Calculated properties

Task: estimate the PET-OMat-S (machine-learned potential) result for Ba$_4$SnTe$_3$S$_{12}$ in Pm.
Answer: largest normal-mode wavenumber at the simulation cell's Brillouin-zone center 354.0 1/cm

Task: estimate the HSE03 result for a neutral beryllium self-interstitial in BeCdSe$_2$ in P$\bar{4}$m2 (periodic cell with 32 atoms).
Answer: calculated widest gap in the density of states around E$_F$ 1.329 eV and calculated gap between the highest occupied and lowest unoccupied levels 1.329 eV